DFT results

| Crystal | System | Functional | Remark | Result |
|---|---|---|---|---|
| hydroxylated monoclinic HfO2(-111), with 2.3 terminal OH and 2.3 bridging OH per nm² | band of the bend of OH bonded to two Hf (mixed with the Si-O stretch of O bonded to Hf and Si; the higher in wavenumber of 2 such; one mode per cell) at the reacting site after the step O-H* + SiMe3Cl → O-SiMe3* + HCl, 1.3 nm² cell | rev-vdW-DF2 | not checked against measurements; the product may have lower forms | infrared intensity (per cell, field normal to the surface) 45 km/mol |
| amorphous InGaZnO4 with 6.9 OH per nm² | band of the torsion of OH bonded to Ga (mixed with the Ga-O stretch of O bonded to two Ga and two Zn; one mode per cell) at the reacting site before the step O-H* + O-ZnEt* → (O)2Zn* + C2H6 (earlier: ZnEt2 binds at O-H and loses Et as C2H6), 1.2 nm² cell | r2SCAN+rVV10 | not checked against measurements; one small patch, and a learned potential made the glass | infrared intensity (per cell, field normal to the surface) 5.0 km/mol |
| alpha-quartz SiO$_2$(10$\bar{1}$0) carrying 7.6 vicinal silanols per square nanometre | band of the Si-O stretch of OH bonded to Si (mixed with the motion of the slab's own bonds; bend of OH bonded to Si; the 2nd highest in wavenumber of 3 such; 2 modes per cell) at the reacting site after the step O-H* + HfCl4 → O-HfCl3* + HCl, slab model with a cell area of 1.3 nm² | r2SCAN+rVV10 | not checked against measurements; the product may have lower forms; less sure, as it couples to atoms that were held | infrared intensity (per cell, field normal to the surface) 100 km/mol |
| Si(001)-(2×1) surface terminated with hydrogen except at the reaction site | band of the bend of GeH bonded to Ge and two Si (2 modes per cell) at the reacting site after the step SnH4(g) → SnH3* + H* (at the two atoms of one dimer (bare Ge and bare Ge)), slab model with a cell area of 2.4 nm² | r2SCAN+rVV10 | not checked against measurements; the product may have lower forms | infrared intensity (per cell, field normal to the surface) 0.7 km/mol |
| bare Mo(110) | band of the in-plane vibration of H bonded to three Mo (the higher in wavenumber of 2 such; one mode per cell) at the reacting site after the step AlHMe2 → AlMe2* + H*, 1.1 nm² cell | DFT (PBEsol) | not checked against measurements; the product may have lower forms | infrared intensity (per cell, field normal to the surface) 0.1 km/mol |
| β-Si$_3$N$_4$(0001) with OH and NH coverages of 6.0 and 6.0 nm⁻² | band of the bend of OH bonded to Si (2 modes per cell) at the reacting site before the step O-H* + SiMe3(NMe2) → O-SiMe3* + HNMe2, slab model with a cell area of 1.5 nm² | DFT (PBEsol) | not checked against measurements; rough, from few k-points | infrared intensity (per cell, summed over both in-plane directions) 160 km/mol |
| bare Ru(0001) | band of the rock of CH3 bonded to three Ru (4 modes per cell) at the reacting site before the step AlMe2* → AlMe* + Me* (earlier: AlMe3 monomer dissociates at its bond to Me), 1.0 nm² cell | r2SCAN+rVV10 | not checked against measurements; one Me had left the Al atom beforehand, which the equation doesn't show; other bonds also changed, which the equation doesn't show | infrared intensity (per cell, field normal to the surface) 0.0 km/mol |
| bare Rh(111) | band of the symmetric C-H stretch of CH2 bonded to C and Zn (mixed with the antisymmetric C-H stretch of CH3 bonded to C; one mode per cell) at the reacting site after the step ZnEt2 → ZnEt* + Et*, 1.0 nm² cell | r2SCAN+rVV10 | not checked against measurements; the product may have lower forms | infrared intensity (per cell, field normal to the surface) 2.5 km/mol |
| 2×1-reconstructed (100) face of germanium with each row consisting of identically oriented OH–Ge–Ge–H dimers | band of the C-C stretch of CH3 bonded to C (mixed with the rock of CH3 bonded to C; the 3rd highest in wavenumber of 3 such; one mode per cell) at the reacting site after the step O-H* + Hf(NEtMe)4 → O-Hf(NEtMe)3* + HNEtMe, slab model with a cell area of 1.3 nm² | r2SCAN+rVV10 | not checked against measurements; the product may have lower forms | infrared intensity (per cell, field normal to the surface) 15 km/mol |
| clean AlAs(110) surface | band of the antisymmetric C-H stretch of CH3 bonded to C (6 modes per cell) at the reacting site after the step AsH2C(CH3)3(g) → AsHC(CH3)3* + H* (at two bonded surface atoms (bare Al and bare As)), slab model with a cell area of 1.4 nm² | r2SCAN+rVV10 | not checked against measurements; the product may have lower forms | infrared intensity (per cell, field normal to the surface) 47 km/mol |
| TiN(111) with the next N layer sites fully taken by O and one third of the O capped with H | band of the umbrella of CH3 bonded to Si (3 modes per cell) at the reacting site after the step O-H* + SiMe3(NMe2) → O-SiMe3* + HNMe2, slab model with a cell area of 0.9 nm² | r2SCAN+rVV10 | not checked against measurements; an idealized termination; the product may have lower forms | infrared intensity (per cell, field normal to the surface) 24 km/mol |
| bare platinum (111) substrate | band of the Mo-O stretch of O bonded to Mo and Pt (one mode per cell) at the reacting site after the step MoO2Cl2 → MoO2Cl* + Cl*, slab model with a cell area of 1.1 nm² | rev-vdW-DF2 | not checked against measurements; the product may have lower forms | infrared intensity (per cell, field normal to the surface) 0.5 km/mol |